DFT results

a free-standing (111) film of 5 cation layers cut from monoclinic (P21/c) HfO2 (with 3 HCl taken up on each face per 49 Å² cell) was studied in r2SCAN+rVV10 (remark: not checked against measurements; sensitive to the arrangement of H), where its mean bond length of Cl bound to 1 cation (at the face with the higher vacuum level) equals 2.53 Å, its mean Bader charge of Cl bound to 1 cation (at the face with the higher vacuum level) equals -0.69 e, its mean M–(μ_2-Cl) bond distance on the face with the higher vacuum energy level equals 2.57 Å, its average Bader charge of Cl bonded to 2 cations at the surface with the higher vacuum level equals -0.65 e, its mean M–(μ_3-O) bond distance on the face with the higher vacuum energy level equals 2.10 Å and its average Bader charge of O bonded to 3 cations at the surface with the higher vacuum level equals -1.30 e.